Computed values

| crystal | method | remark | result |
|---|---|---|---|
| amorphous Si52Ba35Zr13 oxynitride with 14% N | r²SCAN with HSE06's shift | a learned potential made the glass | theoretical band gap energy by the Tauc method 4.49 eV; refractive index n at λ = 633 nm 1.779 |
| glassy Te$_{55.8}$Ge$_{18}$Si$_{14}$Se$_{12.2}$ | a learned potential | - | dens. 4.653 g/cm³; number density 28.64 atoms/nm³; mean coordination number ⟨r⟩ 2.691 |